Calculations on SrPdH₄ in Immm with vdW-DF2 yield a softest optical mode frequency at q = 0 (negative if unstable) of 92.81 cm^-1.
With DFT (LDA), we obtain for AgZn₂AlTe₄ in I4̄2m (external pressure of 1.5 GPa) a softest optical mode frequency at q = 0 (negative if unstable) of 42.00 cm^-1.
Calculations on ScNbC₂ in R3̄m with DFT-PBEsol yield a softest optical mode frequency at q = 0 (negative if unstable) of 209.1 cm^-1, a phonon-limited in-plane resistivity ρab at room temperature of 20.47 micro-ohm cm, a phonon-limited electrical resistivity ρc at room temperature of 20.56 micro-ohm cm, a total EPC strength λ of 0.230 and an electronic mean free path at room temperature of 14.39 nm.
With DFT-PBEsol, we obtain for cubic BAs in F-43m (+3% uniaxial strain along [001]) a softest optical mode frequency at q = 0 (negative if unstable) of 676.2 cm^-1.